| Crystal | Symmetry | Functional | Remark | Mixing energy relative to SnPS₃ and SnAsS₃ in the R-3 structure [meV per atom] |
|---|---|---|---|---|
| Sn₂AsPS₆ | R3, rhombohedral | CAM-B3LYP | doubtful: it includes the strain energy of another functional's geometry | 0.408 |